DFT results

r2SCAN gives Mg14AgIn (No. 123) a volume of 21.9 Å³ per atom.
r²SCAN+rVV10 gives C15H12Cl2N2 (No. 2) a volume of 10.2 Å³ per atom.